Computed values

At the HSE06 hybrid DFT level, Ru2Se3S (space group P21, no. 4) shows a calculated band-gap energy of 1.28 eV.
According to HSE06 hybrid DFT, HgZn2BeO4 (space group Pmn21, no. 31) has a magnetic moment of 0.00 μB per atom.
According to r2SCAN meta-GGA, SnO (space group Pca21) has a compression modulus of 13 GPa. In experiments on SnO (P4/nmm), the bulk modulus is 35 GPa.
According to r2SCAN meta-GGA, the (001) face of Ac2Pd6Si (space group P4mm, no. 99) has a surface formation energy of 0.98 J m⁻².
At the r2SCAN meta-GGA level, AlNbO3 (space group Cm, no. 8) shows a magnetic moment of 0.00 μB per atom.
According to r²SCAN+U, Ba4La8Fe8O29 (space group P2, no. 3) has an average volume per atom of 13.3 Å3/atom.
According to r2SCAN meta-GGA, TaNi4IrBi2 (space group P4/mmm, no. 123) has a crystallographic density Dx of 10.85 g/cm3, an energy relative to competing phases of 44 meV atom⁻¹, a cohesive energy per atom of 4.99 eV atom⁻¹ and a N(EF) of 0.38 per eV per atom.
According to r²SCAN+rVV10, SrBi3 (space group Pm-3m, no. 221) has a compression modulus of 48 GPa.
At the r2SCAN meta-GGA level, CaYAlGeO6 (space group Pc, no. 7) shows an E_f of -3.06 eV atom⁻¹.
According to the study of doping limits (r²SCAN, against HSE06's band edges), AgZn6AlTe2S6 (space group Pmn21) has an n-type doping limit below the CBM of 1.04 eV, a p-type doping limit above the VBM of 0.82 eV and a min(n-type doping limit below CBM, p-type doping limit above VBM) of 0.82 eV.
According to the study of doping limits (r²SCAN+rVV10, against HSE06's band edges), LaBi15W8O48 (space group P1, no. 1) has a p-type doping limit above the VBM of 1.41 eV and an n-type doping limit below the CBM of 0.17 eV.
According to DD-r²SCANH with spin-orbit coupling, LiMgAs (space group F-43m) has a DD-r2SCANH minimum direct gap minus fundamental gap of 0.69 eV.
At the r2SCAN meta-GGA level, H in an interstitial position in Ta5AlC6 (space group C2/m, no. 12) shows a single-atom hydrogen binding energy in the host of -1.69 eV, a volume change on inserting one H atom of 3.1 Å3 and a ΔM_tot of the cell on adding one H atom of 0.00 μB.
At the HSE06 hybrid DFT level, CaLa2NiO6 (space group P21/c) shows a calculated band-gap energy of 3.26 eV.
According to r²SCAN+rVV10, EuAg8Hg15B8Se32 (space group P-4) has a magnetic moment of 0.00 μB per atom.
According to HSE06 hybrid DFT, GaCr3O6 (space group I41/amd, no. 141) has an average volume per atom of 10.6 Å3/atom.
At the r2SCAN meta-GGA level, the (101) face of VTcSi4 (space group P21/m, no. 11) shows a vacuum work function of 4.53 eV.
According to HSE06+D3, B2SeS (space group R3m) has a calculated smallest valence-to-conduction band separation at the same k-point of 4.04 eV, a calculated band gap in the presence of spin-orbit coupling of 2.58 eV, a crystallographic density Dx of 3.86 g/cm3 and an energy relative to competing phases of 38 meV atom⁻¹.
At the B3LYP level, Ba15LaAcSn15O48 (space group R3, no. 146) shows an average volume per atom of 14.8 Å3/atom.
According to r2SCAN meta-GGA, Cs2Zr3Nb6Sn4C6 (space group R-3, no. 148) has an average volume per atom of 21.0 Å3/atom.
At the r²SCAN+U level, CuMg4O5 (space group C2/m, no. 12) shows a crystallographic density Dx of 4.26 g/cm3 and an energy relative to competing phases of 21 meV atom⁻¹.
At the r²SCAN+rVV10 level, ThMg2TlP2N (space group P4/nmm, no. 129) shows a magnetic moment of 0.00 μB per atom.
At the r²SCAN+rVV10 level, the (311) face of Sr2Ca2GeTe2 (space group Fdd2, no. 43) (remark: may be polar) shows a surface formation energy of 0.69 J m⁻².
At the HSE06 hybrid DFT level, Y11AgNb3ReO28 (space group P1, no. 1) shows a calculated band-gap energy of 1.94 eV.